Relaxed structures from a DFT study of C on O's site next to interstitial Cu in Al2O3 (R-3c)

They can include metastable forms and reference structures, such as a clean host or a free molecule. Learned potentials proposed many of the starting structures, and made any amorphous part.

A periodic cell (Al76CCuO113, charge +1, net moment 2 μB), relaxed in HSE06:
191
Lattice="4.7529 10.9763 -4.3267 7.1293 -9.6043 -4.3267 -11.8822 -1.372 -4.3267" pbc="T T T"
O 1.592 0.097 -11.977
O -0.741 -1.496 -11.904
O -0.938 1.368 -11.923
Al -0.049 -0.021 -11.085
Al 2.282 1.403 -10.932
Al -0.003 -2.753 -10.578
Al -2.387 1.378 -10.585
O 3.292 -0.1 -9.789
O 0.657 1.278 -9.808
C 3.12 2.769 -9.791
O -1.653 -5.371 -9.736
O -3.831 -4.113 -9.736
O 0.923 -4.114 -9.729
O -1.649 -2.855 -9.735
O 3.114 -2.886 -9.74
O -4.028 -1.264 -9.732
O 0.723 -1.252 -9.734
O 5.492 -1.273 -9.73
O -1.474 -0.009 -9.743
O 5.475 1.242 -9.708
O -4.022 1.261 -9.731
O -1.663 2.86 -9.74
O -3.829 4.12 -9.731
O 0.919 4.115 -9.732
O -1.644 5.376 -9.735
Al -4.756 -5.484 -8.901
Al -0.002 -5.487 -8.895
Al -2.392 -1.385 -8.895
Al 2.375 -1.449 -8.912
Al 7.147 -1.387 -8.896
Al -4.739 2.748 -8.882
Al -0.036 2.778 -8.909
Al -2.373 6.859 -8.897
Al 4.838 2.792 -8.841
Cu 2.47 1.347 -8.731
Al -4.808 -8.222 -8.467
Al -2.376 -4.117 -8.413
Al 2.376 -4.14 -8.41
Al -4.749 0.003 -8.403
Al -0.054 -0.014 -8.429
Al 4.813 -0.042 -8.397
Al 9.496 -0.006 -8.421
Al -2.384 4.124 -8.413
Al 2.432 4.185 -8.389
Al -4.756 8.213 -8.434
O -0.936 -9.64 -7.658
O -3.148 -8.326 -7.74
O -5.487 -6.748 -7.58
O -0.727 -6.738 -7.598
O -3.302 -5.49 -7.579
O 1.454 -5.489 -7.567
O -5.478 -4.227 -7.573
O -0.728 -4.224 -7.572
O 4.022 -4.226 -7.572
O -3.103 -2.633 -7.571
O 1.65 -2.621 -7.578
O 6.4 -2.634 -7.573
O -5.668 -1.374 -7.566
O -0.924 -1.375 -7.575
O 3.821 -1.372 -7.568
O 8.587 -1.378 -7.575
O -3.101 -0.111 -7.572
O 1.64 -0.056 -7.568
O 6.425 -0.12 -7.56
O -5.472 1.487 -7.566
O -0.715 1.492 -7.581
O 8.775 1.48 -7.574
O -3.291 2.746 -7.57
O 6.228 2.753 -7.554
O -5.473 4.007 -7.562
O -0.72 4.003 -7.575
O 8.782 4.008 -7.57
O -7.853 5.601 -7.567
O -3.102 5.6 -7.573
O 1.653 5.614 -7.563
O -5.674 6.862 -7.566
O -0.92 6.86 -7.572
O -3.108 8.117 -7.582
O 1.492 2.76 -7.522
O 4.054 4.015 -7.502
O 4.072 1.422 -7.446
Al -2.392 -6.874 -6.775
Al -7.129 -6.853 -6.731
Al 2.375 -6.86 -6.726
Al 4.758 -2.751 -6.727
Al -4.749 -2.748 -6.728
Al -0.005 -2.746 -6.729
Al 9.507 -2.74 -6.73
Al -7.117 1.389 -6.732
Al -2.378 1.373 -6.731
Al 7.141 1.367 -6.715
Al -4.75 5.484 -6.73
Al 0.004 5.493 -6.729
Al 4.768 5.51 -6.706
Al -2.38 9.6 -6.741
Al 2.39 1.39 -6.462
Al -4.751 -5.484 -6.255
Al 4.745 -5.483 -6.256
Al -9.52 2.766 -6.252
Al -2.368 6.853 -6.257
Al 2.37 -9.609 -6.247
Al -0.005 -5.487 -6.248
Al -7.112 -1.376 -6.246
Al -2.382 -1.369 -6.25
Al 2.389 -1.392 -6.235
Al 7.132 -1.377 -6.248
Al -4.749 2.744 -6.244
Al -0.018 2.754 -6.24
Al 4.783 2.765 -6.2
Al 2.382 6.862 -6.248
Al 7.136 6.858 -6.248
O -8.58 1.385 -5.45
O 3.097 -8.124 -5.406
O 5.654 -6.865 -5.424
O 0.952 -6.829 -5.393
O -1.644 -5.569 -5.399
O 3.115 -5.592 -5.403
O 7.828 -5.587 -5.441
O -8.776 -4.007 -5.411
O -4.025 -4.002 -5.41
O 0.731 -3.995 -5.413
O 5.479 -4.002 -5.413
O -6.206 -2.745 -5.405
O -1.451 -2.731 -5.409
O 3.301 -2.748 -5.408
O -8.783 -1.496 -5.445
O -4.027 -1.483 -5.407
O 0.733 -1.469 -5.421
O 5.479 -1.482 -5.412
O -6.397 0.116 -5.409
O -1.649 0.115 -5.42
O -3.833 1.37 -5.406
O 0.912 1.392 -5.36
O 5.685 1.375 -5.382
O -6.398 2.635 -5.409
O -1.655 2.633 -5.414
O -4.025 4.221 -5.405
O 0.734 4.225 -5.407
O 5.499 4.239 -5.38
O -1.451 5.483 -5.414
O 3.303 5.497 -5.398
O 0.732 6.742 -5.41
O 5.488 6.753 -5.402
O 3.101 8.343 -5.411
O 0.917 9.599 -5.41
O 3.089 0.092 -5.347
O 3.13 2.637 -5.335
Al -9.527 0.008 -4.743
Al 4.74 -8.245 -4.575
Al -2.378 -4.091 -4.569
Al 2.377 -4.115 -4.565
Al -4.755 -0.001 -4.565
Al -0.016 -0.004 -4.563
Al -2.379 4.115 -4.57
Al 2.379 4.139 -4.55
Al 4.747 8.228 -4.57
Al 4.769 -0.008 -4.55
Al 2.401 -6.837 -4.081
Al -4.756 -2.743 -4.087
Al 0.002 -2.748 -4.088
Al 4.757 -2.748 -4.084
Al -7.127 1.376 -4.097
Al -2.391 1.371 -4.089
Al -0.005 5.488 -4.088
Al 4.762 5.492 -4.072
Al 2.377 1.372 -3.965
O 1.65 -2.856 -3.253
O -0.735 -1.264 -3.254
O -0.745 1.254 -3.261
O -0.932 4.115 -3.259
O 1.657 -5.369 -3.235
O -0.917 -4.11 -3.239
O 3.834 -4.113 -3.242
O -3.107 -2.853 -3.249
O -5.487 -1.261 -3.242
O 4.034 -1.266 -3.245
O -3.307 -0.001 -3.246
O 1.445 -0.012 -3.232
O -5.494 1.257 -3.232
O 4.037 1.259 -3.221
O -3.111 2.856 -3.247
O 1.642 2.867 -3.23
O 3.832 4.129 -3.24
O 1.646 5.383 -3.248
Al -2.387 -1.375 -2.409
Al 2.38 -1.389 -2.414
Al -0.024 2.743 -2.43
Al -0.022 -0.024 -1.936
O 0.915 -1.387 -1.093
O -1.659 -0.12 -1.089
O 0.696 1.476 -1.147

A periodic cell (Al76CCuO113, net moment 1 μB), relaxed in HSE06:
191
Lattice="4.7529 10.9763 -4.3267 7.1293 -9.6043 -4.3267 -11.8822 -1.372 -4.3267" pbc="T T T"
O -0.725 -1.476 -11.904
O -0.931 1.38 -11.88
O 1.667 0.088 -11.831
Al -0.015 -0.002 -11.045
Al 0.001 -2.745 -10.578
Al -2.377 1.378 -10.575
Al 2.377 1.371 -10.457
O -1.659 -5.369 -9.733
O -3.839 -4.101 -9.718
O 0.922 -4.118 -9.737
O -1.647 -2.85 -9.738
O 3.103 -2.857 -9.741
O -4.022 -1.26 -9.737
O 0.719 -1.266 -9.735
O 5.483 -1.266 -9.738
O -1.46 -0.002 -9.735
O 3.307 -0.014 -9.718
O -4.018 1.261 -9.736
O 0.716 1.258 -9.712
O 5.494 1.253 -9.745
O -1.655 2.862 -9.732
O 3.11 2.865 -9.716
O -3.829 4.119 -9.733
O 0.919 4.127 -9.728
O -1.654 5.383 -9.726
Al -4.766 -5.469 -8.874
Al -0.01 -5.488 -8.902
Al -2.378 -1.376 -8.895
Al 2.37 -1.39 -8.899
Al 7.136 -1.38 -8.891
Al -4.745 2.744 -8.894
Al 4.774 2.743 -8.91
Al -0.014 2.758 -8.892
Al -2.375 6.862 -8.89
Al -4.776 -8.206 -8.405
Al -2.379 -4.121 -8.416
Al 2.37 -4.122 -8.412
Al -4.742 -0.001 -8.419
Al -0.017 -0.002 -8.41
Al 4.77 -0.022 -8.42
Al 9.503 0.001 -8.414
Al -2.377 4.122 -8.408
Al 2.386 4.133 -8.411
Al -4.76 8.215 -8.405
O -0.727 -6.745 -7.557
O -3.302 -5.475 -7.551
O 1.453 -5.49 -7.573
O -5.49 -4.223 -7.565
O -0.729 -4.228 -7.576
O 4.004 -4.219 -7.565
O -3.097 -2.634 -7.571
O 1.644 -2.637 -7.576
O 6.401 -2.629 -7.572
O -5.65 -1.385 -7.577
O -0.923 -1.374 -7.572
O 3.832 -1.382 -7.575
O 8.585 -1.355 -7.567
O -3.102 -0.114 -7.574
O 1.654 -0.127 -7.613
O 6.406 -0.115 -7.574
O -5.448 1.489 -7.574
O -0.743 1.49 -7.587
O 4.051 1.472 -7.628
O 8.779 1.485 -7.573
O -3.286 2.75 -7.566
O 6.223 2.738 -7.584
O 1.448 2.753 -7.612
O -5.457 4.013 -7.577
O -0.732 4.009 -7.572
O 4.049 4.011 -7.6
O 8.776 4.009 -7.571
O -7.846 5.617 -7.573
O -3.106 5.608 -7.573
O 1.651 5.603 -7.574
O -5.671 6.859 -7.57
O -0.924 6.862 -7.572
O -3.107 8.127 -7.577
O -0.912 -9.591 -7.512
O -3.13 -8.343 -7.496
O -5.5 -6.738 -7.546
Al 2.392 1.375 -6.879
Al -7.138 -6.856 -6.722
Al 2.377 -6.86 -6.732
Al -2.38 -6.84 -6.716
Al -4.737 -2.754 -6.732
Al -0.006 -2.749 -6.734
Al 4.753 -2.745 -6.732
Al 9.513 -2.722 -6.729
Al -7.086 1.425 -6.744
Al -2.373 1.37 -6.731
Al 7.14 1.365 -6.734
Al -4.749 5.489 -6.727
Al 0.002 5.491 -6.725
Al 4.754 5.484 -6.732
Al -2.364 9.596 -6.721
Al 2.382 -9.606 -6.253
Al 0.002 -5.489 -6.255
Al -7.075 -1.376 -6.262
Al -2.38 -1.377 -6.254
Al 2.37 -1.382 -6.263
Al 7.13 -1.375 -6.25
Al -9.583 2.775 -6.274
Al -0.004 2.754 -6.251
Al 4.79 2.751 -6.287
Al 7.128 6.846 -6.251
Al -4.761 -5.488 -6.24
Al 4.74 -5.474 -6.247
Al -4.731 2.754 -6.249
Al 2.379 6.847 -6.243
Al -2.374 6.854 -6.249
O 3.131 2.636 -5.562
O 3.119 0.113 -5.461
O 0.888 1.303 -5.541
O 3.106 -8.121 -5.41
O 0.929 -6.862 -5.418
O 5.661 -6.863 -5.412
O -1.647 -5.595 -5.408
O 3.101 -5.597 -5.406
O -8.779 -3.998 -5.414
O -4.029 -4.003 -5.406
O 0.725 -4.011 -5.411
O 5.466 -3.994 -5.398
O -1.461 -2.75 -5.412
O -6.206 -2.747 -5.409
O 3.288 -2.737 -5.4
O -8.76 -1.455 -5.385
O -4.027 -1.487 -5.411
O 0.718 -1.497 -5.422
O 5.477 -1.481 -5.409
O -6.399 0.118 -5.407
O -1.662 0.103 -5.414
O -3.83 1.371 -5.407
O 5.687 1.372 -5.426
O -6.38 2.637 -5.4
O -1.643 2.628 -5.397
O -4.019 4.233 -5.406
O 0.729 4.245 -5.432
O 5.503 4.228 -5.426
O -1.46 5.492 -5.41
O 3.311 5.481 -5.412
O 0.726 6.756 -5.417
O 5.486 6.752 -5.408
O 3.101 8.337 -5.406
O 0.915 9.598 -5.412
O 7.821 -5.577 -5.325
O -8.575 1.413 -5.308
Al 4.748 -8.234 -4.563
Al -2.381 -4.115 -4.564
Al 2.371 -4.119 -4.568
Al -4.752 -0.004 -4.568
Al -0.026 -0.019 -4.574
Al 4.763 0.004 -4.583
Al -2.375 4.123 -4.561
Al 4.747 8.23 -4.564
Al 2.411 4.089 -4.546
Al 2.327 1.429 -4.406
Al -9.521 0.013 -4.299
Al 2.382 -6.858 -4.09
Al -0.01 -2.757 -4.093
Al -4.753 -2.747 -4.087
Al 4.746 -2.74 -4.087
Al -7.113 1.382 -4.074
Al -2.393 1.364 -4.085
Al 0.017 5.483 -4.084
Al 4.774 5.504 -4.09
O -5.486 -1.265 -3.252
O 1.429 -0.098 -3.296
O 4.119 1.279 -3.288
C 1.64 2.816 -3.265
O 1.652 -5.382 -3.247
O -0.922 -4.122 -3.246
O 3.826 -4.11 -3.239
O -3.11 -2.863 -3.248
O 1.638 -2.882 -3.249
O -0.751 -1.292 -3.243
O 4.021 -1.247 -3.242
O -3.311 -0.011 -3.247
O -0.777 1.202 -3.225
O -5.476 1.259 -3.243
O -3.112 2.855 -3.245
O -0.97 4.153 -3.238
O 3.919 4.161 -3.243
O 1.649 5.459 -3.248
Al -2.395 -1.389 -2.405
Al 2.368 -1.426 -2.423
Al -0.063 2.753 -2.442
Cu 2.377 1.421 -2.202
Al -0.044 -0.033 -1.918
O 0.929 -1.377 -1.078
O -1.669 -0.126 -1.073
O 0.692 1.407 -0.956

A periodic cell (Al76CCuO113, charge -1), relaxed in HSE06:
191
Lattice="4.7529 10.9763 -4.3267 7.1293 -9.6043 -4.3267 -11.8822 -1.372 -4.3267" pbc="T T T"
O -0.724 -1.472 -11.9
O -0.945 1.385 -11.864
O 1.682 0.084 -11.819
Al -0.008 0.005 -11.049
Al 0.003 -2.742 -10.578
Al -2.375 1.376 -10.574
Al 2.379 1.369 -10.477
O -1.662 -5.373 -9.735
O -3.84 -4.099 -9.714
O 0.92 -4.118 -9.736
O 3.099 -2.854 -9.741
O -1.645 -2.85 -9.737
O -4.017 -1.26 -9.737
O 0.72 -1.265 -9.732
O 5.481 -1.262 -9.737
O -1.458 -0.002 -9.731
O 3.309 -0.012 -9.714
O -4.015 1.262 -9.734
O 0.719 1.26 -9.713
O 5.496 1.255 -9.742
O -1.656 2.861 -9.731
O 3.111 2.863 -9.718
O -3.829 4.114 -9.734
O 0.92 4.124 -9.73
O -1.654 5.382 -9.731
Al -4.763 -5.478 -8.879
Al -0.014 -5.495 -8.907
Al -2.376 -1.376 -8.892
Al 2.371 -1.385 -8.894
Al 7.134 -1.375 -8.89
Al -4.748 2.741 -8.89
Al 4.771 2.743 -8.909
Al -0.013 2.758 -8.886
Al -2.374 6.864 -8.896
Al -4.766 -8.221 -8.422
Al -2.378 -4.126 -8.419
Al 2.362 -4.119 -8.414
Al -4.745 -0.001 -8.412
Al -0.013 0.001 -8.41
Al 4.767 -0.018 -8.418
Al 9.503 0.005 -8.412
Al -2.379 4.12 -8.412
Al 2.386 4.131 -8.414
Al -4.756 8.219 -8.408
O -3.299 -5.478 -7.55
O 1.454 -5.487 -7.571
O -5.487 -4.23 -7.567
O -0.728 -4.226 -7.577
O 3.988 -4.21 -7.563
O -3.092 -2.636 -7.57
O 1.642 -2.634 -7.576
O 6.397 -2.623 -7.575
O -5.632 -1.398 -7.581
O -0.922 -1.373 -7.572
O 3.832 -1.38 -7.573
O 8.584 -1.346 -7.563
O -3.098 -0.112 -7.571
O 1.657 -0.125 -7.608
O 6.404 -0.113 -7.574
O -5.453 1.489 -7.569
O -0.738 1.49 -7.582
O 4.05 1.474 -7.626
O 8.775 1.487 -7.572
O -3.285 2.748 -7.565
O 6.225 2.738 -7.585
O 1.451 2.754 -7.608
O -5.454 4.015 -7.58
O -0.737 4.01 -7.583
O 4.051 4.015 -7.605
O 8.773 4.01 -7.573
O -7.842 5.62 -7.572
O -3.107 5.606 -7.576
O 1.651 5.61 -7.586
O -5.669 6.859 -7.566
O -0.926 6.864 -7.581
O -3.103 8.122 -7.572
O -0.9 -9.597 -7.508
O -3.114 -8.348 -7.504
O -5.497 -6.746 -7.548
O -0.718 -6.739 -7.546
Al 2.392 1.376 -6.848
Al -7.134 -6.86 -6.725
Al 2.377 -6.857 -6.733
Al -2.376 -6.847 -6.721
Al -4.737 -2.756 -6.733
Al -0.004 -2.749 -6.732
Al 4.751 -2.744 -6.733
Al 9.514 -2.724 -6.728
Al -7.122 1.403 -6.737
Al -2.367 1.373 -6.727
Al 7.141 1.365 -6.73
Al -4.749 5.488 -6.729
Al -0.006 5.496 -6.739
Al 4.751 5.485 -6.731
Al -2.362 9.595 -6.72
Al 2.382 -9.603 -6.253
Al 0.002 -5.489 -6.257
Al -7.096 -1.366 -6.267
Al -2.374 -1.374 -6.252
Al 2.371 -1.374 -6.254
Al -9.575 2.731 -6.292
Al -4.739 2.748 -6.251
Al 4.795 2.751 -6.287
Al 7.127 6.843 -6.251
Al -2.38 6.859 -6.253
Al -4.758 -5.493 -6.246
Al 4.735 -5.472 -6.248
Al 7.131 -1.374 -6.25
Al 0.011 2.757 -6.233
Al 2.374 6.85 -6.245
O 3.147 2.645 -5.569
O 3.126 0.117 -5.452
O 0.912 1.303 -5.533
O 0.711 4.289 -5.481
O 3.108 -8.119 -5.41
O 0.931 -6.862 -5.417
O 5.657 -6.858 -5.425
O -1.647 -5.595 -5.409
O 3.098 -5.596 -5.406
O -8.778 -4.011 -5.412
O -4.028 -4.005 -5.41
O 0.724 -4.013 -5.411
O 5.464 -3.992 -5.399
O -1.461 -2.753 -5.414
O -6.204 -2.745 -5.412
O 3.286 -2.736 -5.4
O -8.755 -1.483 -5.378
O -4.019 -1.488 -5.408
O 0.715 -1.503 -5.428
O 5.479 -1.481 -5.411
O -6.384 0.109 -5.403
O -1.651 0.106 -5.413
O -3.823 1.37 -5.407
O 5.698 1.37 -5.433
O -6.366 2.641 -5.393
O -1.638 2.635 -5.394
O -4.022 4.234 -5.41
O 5.506 4.229 -5.43
O -1.473 5.504 -5.416
O 3.307 5.484 -5.419
O 5.485 6.748 -5.407
O 0.718 6.774 -5.428
O 3.097 8.335 -5.401
O 0.912 9.601 -5.411
O 7.822 -5.58 -5.326
O -8.524 1.418 -5.281
Al 4.754 -8.229 -4.566
Al -2.38 -4.115 -4.565
Al 2.369 -4.118 -4.565
Al -4.749 -0.006 -4.57
Al -0.002 -0.011 -4.567
Al 4.77 0.005 -4.576
Al -2.382 4.134 -4.565
Al 2.373 4.104 -4.559
Al 4.747 8.226 -4.562
Al 2.386 1.47 -4.353
Al -9.49 0.004 -4.337
Al 2.382 -6.859 -4.091
Al -0.009 -2.75 -4.087
Al -4.754 -2.745 -4.092
Al 4.748 -2.742 -4.087
Al -7.106 1.383 -4.073
Al -2.388 1.364 -4.084
Al 0.02 5.488 -4.092
Al 4.77 5.498 -4.088
O 1.399 -0.169 -3.301
O 4.158 1.253 -3.296
C 1.61 2.886 -3.322
O 1.646 5.499 -3.264
O 1.651 -5.386 -3.247
O -0.922 -4.12 -3.246
O 3.829 -4.116 -3.242
O -3.113 -2.862 -3.25
O 1.64 -2.893 -3.245
O -5.482 -1.267 -3.249
O -0.771 -1.301 -3.242
O 4.026 -1.262 -3.242
O -3.312 -0.01 -3.247
O -0.778 1.202 -3.223
O -5.472 1.259 -3.239
O -3.117 2.857 -3.25
O -1.002 4.184 -3.246
O 3.929 4.167 -3.237
Al -0.06 2.789 -2.507
Al -2.398 -1.388 -2.403
Al 2.371 -1.42 -2.417
Cu 2.164 1.457 -2.2
Al -0.039 -0.036 -1.91
O 0.925 -1.392 -1.068
O -1.677 -0.13 -1.072
O 0.644 1.358 -0.868

A periodic cell (Al76CCuO113, charge +1, net moment 2 μB), relaxed in DD-r2SCAN (32.2% exact exchange):
191
Lattice="4.7188 10.8976 -4.2966 7.0782 -9.5354 -4.2966 -11.797 -1.3622 -4.2966" pbc="T T T"
O 1.58 0.096 -11.893
O -0.736 -1.484 -11.82
O -0.93 1.359 -11.839
Al -0.047 -0.02 -11.006
Al 2.267 1.393 -10.855
Al -0.002 -2.733 -10.504
Al -2.37 1.369 -10.512
O -1.64 -5.332 -9.668
O -3.804 -4.083 -9.667
O 0.917 -4.084 -9.661
O 3.094 -2.866 -9.672
O -1.637 -2.833 -9.667
O -3.999 -1.255 -9.663
O 5.452 -1.263 -9.661
O 0.719 -1.244 -9.664
O 3.263 -0.098 -9.719
O -1.464 -0.009 -9.675
O -3.992 1.253 -9.663
O 0.657 1.267 -9.737
C 3.09 2.748 -9.723
O -1.65 2.839 -9.672
O -3.801 4.091 -9.662
O 0.91 4.088 -9.662
O -1.632 5.339 -9.666
O 5.432 1.236 -9.639
Al 2.359 -1.443 -8.851
Al -4.721 -5.444 -8.837
Al -0.002 -5.446 -8.832
Al -2.376 -1.375 -8.831
Al 7.097 -1.376 -8.833
Al -4.705 2.729 -8.819
Al -0.036 2.759 -8.847
Al 4.799 2.775 -8.779
Al -2.355 6.81 -8.833
Cu 2.445 1.325 -8.665
Al -4.772 -8.162 -8.408
Al -2.358 -4.087 -8.354
Al 2.36 -4.111 -8.351
Al -0.057 -0.015 -8.371
Al 9.428 -0.005 -8.362
Al -2.366 4.095 -8.355
Al -4.722 8.155 -8.376
Al -4.714 0.004 -8.344
Al 4.78 -0.041 -8.338
Al 2.418 4.159 -8.338
O -3.126 -8.266 -7.686
O -0.929 -9.571 -7.605
O -5.448 -6.699 -7.526
O -0.72 -6.686 -7.548
O -3.277 -5.45 -7.525
O 1.445 -5.448 -7.513
O -5.439 -4.196 -7.52
O -0.722 -4.19 -7.52
O 3.994 -4.194 -7.519
O -3.081 -2.614 -7.517
O 1.639 -2.601 -7.525
O 6.354 -2.615 -7.52
O -5.626 -1.364 -7.512
O -0.917 -1.364 -7.521
O 3.795 -1.361 -7.515
O 8.527 -1.367 -7.521
O -3.078 -0.109 -7.519
O 6.379 -0.117 -7.506
O 1.632 -0.047 -7.516
O -5.433 1.477 -7.512
O -0.71 1.48 -7.528
O 8.711 1.469 -7.52
O -3.266 2.727 -7.517
O 1.488 2.732 -7.474
O 6.182 2.732 -7.5
O -5.434 3.979 -7.509
O -0.714 3.974 -7.521
O 8.718 3.98 -7.517
O -7.797 5.56 -7.514
O -3.079 5.559 -7.52
O 1.642 5.573 -7.51
O -5.632 6.814 -7.512
O -0.912 6.811 -7.518
O -3.086 8.06 -7.528
O 4.035 1.41 -7.394
O 4.024 3.987 -7.45
Al -7.077 -6.804 -6.683
Al -2.37 -6.825 -6.724
Al 2.358 -6.81 -6.677
Al -4.714 -2.728 -6.68
Al -0.005 -2.724 -6.68
Al 4.724 -2.731 -6.678
Al 9.439 -2.719 -6.681
Al -7.065 1.38 -6.683
Al -2.36 1.364 -6.682
Al 7.09 1.358 -6.667
Al -4.715 5.445 -6.682
Al 0.006 5.454 -6.681
Al 4.734 5.471 -6.658
Al -2.364 9.531 -6.692
Al 2.375 1.383 -6.409
Al 2.351 -9.539 -6.203
Al -4.715 -5.444 -6.211
Al -0.006 -5.445 -6.205
Al 4.711 -5.443 -6.212
Al -7.06 -1.365 -6.202
Al -2.365 -1.357 -6.206
Al 2.373 -1.381 -6.191
Al 7.082 -1.367 -6.204
Al -9.451 2.747 -6.208
Al -4.714 2.725 -6.201
Al -0.016 2.734 -6.198
Al 4.749 2.746 -6.157
Al -2.349 6.803 -6.214
Al 2.366 6.814 -6.205
Al 7.085 6.81 -6.205
O 3.074 -8.065 -5.367
O 0.943 -6.779 -5.354
O 5.613 -6.815 -5.385
O 3.092 -5.551 -5.365
O -1.632 -5.518 -5.361
O 7.772 -5.546 -5.403
O -8.712 -3.979 -5.373
O -3.996 -3.972 -5.371
O 0.727 -3.964 -5.375
O 5.44 -3.973 -5.374
O -6.163 -2.725 -5.366
O -1.441 -2.708 -5.37
O 3.277 -2.728 -5.369
O -8.72 -1.484 -5.407
O -3.998 -1.471 -5.368
O 0.729 -1.455 -5.384
O 5.44 -1.47 -5.374
O -6.35 0.115 -5.371
O -1.637 0.114 -5.381
O -8.519 1.375 -5.411
O -3.806 1.361 -5.367
O -6.351 2.617 -5.371
O -1.641 2.615 -5.376
O -3.995 4.19 -5.366
O 0.731 4.194 -5.37
O -1.44 5.444 -5.376
O 3.28 5.459 -5.359
O 0.728 6.695 -5.372
O 5.45 6.706 -5.364
O 3.079 8.284 -5.372
O 0.909 9.531 -5.371
O 3.067 0.091 -5.307
O 0.906 1.384 -5.32
O 5.643 1.365 -5.344
O 3.11 2.619 -5.294
O 5.46 4.209 -5.343
Al -9.458 0.008 -4.706
Al 4.705 -8.184 -4.542
Al -2.361 -4.058 -4.536
Al 2.36 -4.085 -4.532
Al -4.721 0.001 -4.531
Al -0.016 -0.003 -4.529
Al 4.735 -0.008 -4.515
Al -2.361 4.086 -4.537
Al 2.363 4.111 -4.516
Al 4.713 8.17 -4.536
Al 2.382 -6.788 -4.052
Al -4.722 -2.722 -4.058
Al 0.002 -2.726 -4.06
Al 4.724 -2.728 -4.056
Al -7.076 1.367 -4.069
Al -2.373 1.362 -4.06
Al -0.004 5.449 -4.06
Al 4.729 5.453 -4.044
Al 2.36 1.363 -3.935
O 1.645 -5.33 -3.212
O -0.909 -4.079 -3.214
O 3.807 -4.083 -3.219
O -3.085 -2.831 -3.225
O 1.639 -2.834 -3.23
O -5.449 -1.252 -3.217
O -0.729 -1.254 -3.23
O 4.005 -1.257 -3.221
O -3.282 0 -3.222
O 1.435 -0.011 -3.208
O -5.456 1.249 -3.209
O -0.74 1.246 -3.237
O 4.008 1.251 -3.197
O -3.089 2.836 -3.223
O 1.63 2.847 -3.206
O -0.924 4.087 -3.236
O 3.806 4.1 -3.216
O 1.634 5.346 -3.224
Al -2.37 -1.363 -2.39
Al 2.364 -1.378 -2.395
Al -0.023 2.725 -2.411
Al -0.022 -0.023 -1.922
O 0.908 -1.377 -1.085
O -1.647 -0.117 -1.08
O 0.692 1.465 -1.138
